Relaxed structures from a DFT study of these cases:
- a parallel bilayer of GaSe in AbbA BccB stacking; at -2% biaxial strain, sites lettered from the bottom, anions in capitals
- a parallel bilayer of GaSe midway between AbbA BccB and AbbA CaaC stacking; at -2% biaxial strain, sites lettered from the bottom, anions in capitals
- a parallel bilayer of GaSe in AbbA AbbA stacking; at -2% biaxial strain, sites lettered from the bottom, anions in capitals
- a parallel bilayer of GaSe sliding from AbbA BccB to AbbA CaaC stacking; at -2% biaxial strain, sites lettered from the bottom, anions in capitals
- a parallel bilayer of GaSe with its upper layer shifted 1/6 of the cell's long diagonal from AbbA AbbA stacking; at -2% biaxial strain, sites lettered from the bottom, anions in capitals
- a parallel bilayer of GaSe with its upper layer shifted 5/12 of the cell's long diagonal from AbbA AbbA stacking; at -2% biaxial strain, sites lettered from the bottom, anions in capitals

They can include metastable forms, forms that only their symmetry keeps from distorting, and reference structures, such as a clean host or a free molecule. Many lattices were held, and may come from another functional.

A free-standing sheet (2 Ga and 2 Se atoms), relaxed in r2SCAN+rVV10:
4
Lattice="3.1834 -1.8379 0 3.1834 1.8379 0 0 0 19" pbc="T T F"
Se 0 0 7.089
Ga 2.122 0 8.286
Ga 2.122 0 10.714
Se 0 0 11.911

A free-standing sheet (4 Ga and 4 Se atoms), relaxed in r2SCAN+rVV10:
8
Lattice="3.1834 -1.8379 0 3.1834 1.8379 0 0 0 27" pbc="T T F"
Se 0 0 6.703
Ga 2.122 0 7.9
Ga 2.122 0 10.33
Se 0 0 11.527
Se 0 0 15.473
Ga 2.122 0 16.67
Ga 2.122 0 19.1
Se 0 0 20.297

A free-standing sheet (4 Ga and 4 Se atoms), relaxed in r2SCAN+rVV10 with the layers' lateral shift held:
8
Lattice="3.1834 -1.8379 0 3.1834 1.8379 0 0 0 27" pbc="T T F"
Se 0.013 0 6.835
Ga 2.135 0 8.032
Ga 2.111 0 10.461
Se 6.353 0 11.659
Se 1.075 0 15.341
Ga 3.193 0 16.539
Ga 3.171 0 18.968
Se 1.049 0 20.165

A free-standing sheet (4 Ga and 4 Se atoms), relaxed in r2SCAN+rVV10:
8
Lattice="3.1834 -1.8379 0 3.1834 1.8379 0 0 0 27" pbc="T T F"
Se 0 0 7.006
Ga 2.122 0 8.203
Ga 2.122 0 10.632
Se 0 0 11.829
Se 2.122 0 15.171
Ga 4.245 0 16.368
Ga 4.245 0 18.797
Se 2.122 0 19.994

A free-standing sheet (4 Ga and 4 Se atoms), relaxed in r2SCAN+rVV10 with the layers' lateral shift held:
8
Lattice="3.1834 -1.8379 0 3.1834 1.8379 0 0 0 27" pbc="T T F"
Se 6.36 0 6.977
Ga 2.115 0 8.174
Ga 2.13 0 10.603
Se 0.007 0 11.8
Se 2.647 0 15.2
Ga 4.772 0 16.397
Ga 4.779 0 18.826
Se 2.657 0 20.023

A free-standing sheet (4 Ga and 4 Se atoms), relaxed in r2SCAN+rVV10 with the layers' lateral shift held:
8
Lattice="3.1834 -1.8379 0 3.1834 1.8379 0 0 0 27" pbc="T T F"
Se 6.364 0 6.954
Ga 2.12 0 8.15
Ga 2.126 0 10.58
Se 0.002 0 11.777
Se 3.185 0 15.223
Ga 5.309 0 16.42
Ga 5.303 0 18.85
Se 3.181 0 20.046

A free-standing sheet (2 Ga and 2 Se atoms), relaxed in r2SCAN+rVV10:
4
Lattice="3.1611 -1.8379 0 3.1611 1.8379 0 0 0 19" pbc="T T F"
Se 6.32 0 7.083
Ga 2.11 0 8.286
Ga 2.11 0 10.714
Se 6.32 0 11.917

A free-standing sheet (2 Ga and 2 Se atoms), relaxed in r2SCAN+rVV10:
4
Lattice="3.2057 -1.8379 0 3.2057 1.8379 0 0 0 19" pbc="T T F"
Se 0.003 0 7.094
Ga 2.135 0 8.285
Ga 2.135 0 10.715
Se 0.003 0 11.906

A free-standing sheet (2 Ga and 2 Se atoms), relaxed in rev-vdW-DF2:
4
Lattice="3.2104 -1.8535 0 3.2104 1.8535 0 0 0 19" pbc="T T F"
Se 0 0 7.06
Ga 2.14 0 8.277
Ga 2.14 0 10.723
Se 0 0 11.94

A free-standing sheet (4 Ga and 4 Se atoms), relaxed in rev-vdW-DF2:
8
Lattice="3.2104 -1.8535 0 3.2104 1.8535 0 0 0 27" pbc="T T F"
Se 0 0 6.69
Ga 2.14 0 7.906
Ga 2.14 0 10.353
Se 0 0 11.572
Se 0 0 15.428
Ga 2.14 0 16.647
Ga 2.14 0 19.094
Se 0 0 20.31

A free-standing sheet (4 Ga and 4 Se atoms), relaxed in rev-vdW-DF2 with the layers' lateral shift held:
8
Lattice="3.2104 -1.8535 0 3.2104 1.8535 0 0 0 27" pbc="T T F"
Se 0.012 0 6.816
Ga 2.152 0 8.033
Ga 2.13 0 10.48
Se 6.407 0 11.699
Se 1.083 0 15.301
Ga 3.219 0 16.52
Ga 3.2 0 18.967
Se 1.059 0 20.184

A free-standing sheet (4 Ga and 4 Se atoms), relaxed in rev-vdW-DF2:
8
Lattice="3.2104 -1.8535 0 3.2104 1.8535 0 0 0 27" pbc="T T F"
Se 0 0 6.993
Ga 2.14 0 8.21
Ga 2.14 0 10.657
Se 0 0 11.876
Se 2.14 0 15.125
Ga 4.281 0 16.343
Ga 4.281 0 18.79
Se 2.14 0 20.007

A free-standing sheet (4 Ga and 4 Se atoms), relaxed in rev-vdW-DF2 with the layers' lateral shift held:
8
Lattice="3.2104 -1.8535 0 3.2104 1.8535 0 0 0 27" pbc="T T F"
Se 6.415 0 6.963
Ga 2.134 0 8.179
Ga 2.146 0 10.626
Se 0.006 0 11.845
Se 2.671 0 15.156
Ga 4.814 0 16.374
Ga 4.819 0 18.821
Se 2.679 0 20.037

A free-standing sheet (4 Ga and 4 Se atoms), relaxed in rev-vdW-DF2 with the layers' lateral shift held:
8
Lattice="3.2104 -1.8535 0 3.2104 1.8535 0 0 0 27" pbc="T T F"
Se 6.419 0 6.936
Ga 2.138 0 8.152
Ga 2.143 0 10.599
Se 0.001 0 11.818
Se 3.211 0 15.182
Ga 5.354 0 16.401
Ga 5.349 0 18.848
Se 3.209 0 20.064

A free-standing sheet (2 Ga and 2 Se atoms), relaxed in rev-vdW-DF2:
4
Lattice="3.1879 -1.8535 0 3.1879 1.8535 0 0 0 19" pbc="T T F"
Se 6.373 0 7.054
Ga 2.128 0 8.277
Ga 2.128 0 10.723
Se 6.373 0 11.946

A free-standing sheet (2 Ga and 2 Se atoms), relaxed in rev-vdW-DF2:
4
Lattice="3.2329 -1.8535 0 3.2329 1.8535 0 0 0 19" pbc="T T F"
Se 0.002 0 7.066
Ga 2.153 0 8.276
Ga 2.153 0 10.724
Se 0.002 0 11.934

A free-standing sheet (2 Ga and 2 Se atoms), relaxed in optB86b-vdW:
4
Lattice="3.2024 -1.8489 0 3.2024 1.8489 0 0 0 19" pbc="T T F"
Se 0 0 7.06
Ga 2.135 0 8.279
Ga 2.135 0 10.721
Se 0 0 11.94

A free-standing sheet (4 Ga and 4 Se atoms), relaxed in optB86b-vdW:
8
Lattice="3.2024 -1.8489 0 3.2024 1.8489 0 0 0 27" pbc="T T F"
Se 0 0 6.692
Ga 2.135 0 7.912
Ga 2.135 0 10.354
Se 0 0 11.576
Se 0 0 15.424
Ga 2.135 0 16.646
Ga 2.135 0 19.088
Se 0 0 20.308

A free-standing sheet (4 Ga and 4 Se atoms), relaxed in optB86b-vdW with the layers' lateral shift held:
8
Lattice="3.2024 -1.8489 0 3.2024 1.8489 0 0 0 27" pbc="T T F"
Se 0.012 0 6.819
Ga 2.147 0 8.038
Ga 2.124 0 10.481
Se 6.391 0 11.702
Se 1.081 0 15.298
Ga 3.211 0 16.519
Ga 3.192 0 18.962
Se 1.056 0 20.181

A free-standing sheet (4 Ga and 4 Se atoms), relaxed in optB86b-vdW:
8
Lattice="3.2024 -1.8489 0 3.2024 1.8489 0 0 0 27" pbc="T T F"
Se 0 0 6.991
Ga 2.135 0 8.21
Ga 2.135 0 10.654
Se 0 0 11.875
Se 2.135 0 15.126
Ga 4.27 0 16.346
Ga 4.27 0 18.789
Se 2.135 0 20.009

A free-standing sheet (4 Ga and 4 Se atoms), relaxed in optB86b-vdW with the layers' lateral shift held:
8
Lattice="3.2024 -1.8489 0 3.2024 1.8489 0 0 0 27" pbc="T T F"
Se 6.399 0 6.963
Ga 2.129 0 8.182
Ga 2.141 0 10.625
Se 0.006 0 11.846
Se 2.664 0 15.154
Ga 4.802 0 16.375
Ga 4.807 0 18.818
Se 2.672 0 20.037

A free-standing sheet (4 Ga and 4 Se atoms), relaxed in optB86b-vdW with the layers' lateral shift held:
8
Lattice="3.2024 -1.8489 0 3.2024 1.8489 0 0 0 27" pbc="T T F"
Se 6.403 0 6.936
Ga 2.133 0 8.155
Ga 2.138 0 10.598
Se 0.001 0 11.819
Se 3.203 0 15.181
Ga 5.34 0 16.402
Ga 5.335 0 18.845
Se 3.201 0 20.064

A free-standing sheet (2 Ga and 2 Se atoms), relaxed in optB86b-vdW:
4
Lattice="3.18 -1.8489 0 3.18 1.8489 0 0 0 19" pbc="T T F"
Se 6.358 0 7.054
Ga 2.122 0 8.279
Ga 2.122 0 10.721
Se 6.358 0 11.946

A free-standing sheet (2 Ga and 2 Se atoms), relaxed in optB86b-vdW:
4
Lattice="3.2248 -1.8489 0 3.2248 1.8489 0 0 0 19" pbc="T T F"
Se 0.002 0 7.065
Ga 2.148 0 8.278
Ga 2.148 0 10.722
Se 0.002 0 11.935

A free-standing sheet (2 Ga and 2 Se atoms), relaxed in LDA:
4
Lattice="3.1457 -1.8162 0 3.1457 1.8162 0 0 0 19" pbc="T T F"
Se 0 0 7.098
Ga 2.097 0 8.3
Ga 2.097 0 10.7
Se 0 0 11.902

A free-standing sheet (4 Ga and 4 Se atoms), relaxed in LDA:
8
Lattice="3.1457 -1.8162 0 3.1457 1.8162 0 0 0 27" pbc="T T F"
Se 0 0 6.776
Ga 2.097 0 7.978
Ga 2.097 0 10.379
Se 0 0 11.584
Se 0 0 15.416
Ga 2.097 0 16.621
Ga 2.097 0 19.022
Se 0 0 20.224

A free-standing sheet (4 Ga and 4 Se atoms), relaxed in LDA with the layers' lateral shift held:
8
Lattice="3.1457 -1.8162 0 3.1457 1.8162 0 0 0 27" pbc="T T F"
Se 0.009 0 6.912
Ga 2.106 0 8.114
Ga 2.09 0 10.514
Se 6.281 0 11.719
Se 1.057 0 15.281
Ga 3.152 0 16.486
Ga 3.138 0 18.886
Se 1.041 0 20.088

A free-standing sheet (4 Ga and 4 Se atoms), relaxed in LDA:
8
Lattice="3.1457 -1.8162 0 3.1457 1.8162 0 0 0 27" pbc="T T F"
Se 0 0 7.12
Ga 2.097 0 8.323
Ga 2.097 0 10.724
Se 0 0 11.928
Se 2.097 0 15.072
Ga 4.194 0 16.276
Ga 4.194 0 18.677
Se 2.097 0 19.879

A free-standing sheet (4 Ga and 4 Se atoms), relaxed in LDA with the layers' lateral shift held:
8
Lattice="3.1457 -1.8162 0 3.1457 1.8162 0 0 0 27" pbc="T T F"
Se 6.286 0 7.08
Ga 2.092 0 8.282
Ga 2.102 0 10.683
Se 0.006 0 11.888
Se 2.618 0 15.113
Ga 4.717 0 16.317
Ga 4.721 0 18.718
Se 2.624 0 19.92

A free-standing sheet (4 Ga and 4 Se atoms), relaxed in LDA with the layers' lateral shift held:
8
Lattice="3.1457 -1.8162 0 3.1457 1.8162 0 0 0 27" pbc="T T F"
Se 6.289 0 7.056
Ga 2.095 0 8.258
Ga 2.1 0 10.658
Se 0.001 0 11.863
Se 3.147 0 15.137
Ga 5.245 0 16.342
Ga 5.241 0 18.742
Se 3.144 0 19.944

A free-standing sheet (2 Ga and 2 Se atoms), relaxed in LDA:
4
Lattice="3.1237 -1.8162 0 3.1237 1.8162 0 0 0 19" pbc="T T F"
Se 6.245 0 7.092
Ga 2.085 0 8.3
Ga 2.085 0 10.7
Se 6.245 0 11.908

A free-standing sheet (2 Ga and 2 Se atoms), relaxed in LDA:
4
Lattice="3.1677 -1.8162 0 3.1677 1.8162 0 0 0 19" pbc="T T F"
Se 0.002 0 7.104
Ga 2.109 0 8.3
Ga 2.109 0 10.7
Se 0.002 0 11.896

A free-standing sheet (4 Ga and 4 Se atoms), relaxed in r2SCAN+rVV10 with the layers' lateral shift held:
8
Lattice="3.1834 -1.8379 0 3.1834 1.8379 0 0 0 27" pbc="T T F"
Se 3.182 1.826 6.907
Ga 2.121 -0.012 8.104
Ga 2.124 0.01 10.534
Se 3.184 -1.824 11.731
Se 3.184 0.446 15.269
Ga 5.308 0.45 16.466
Ga 5.304 0.471 18.896
Se 3.182 0.472 20.093
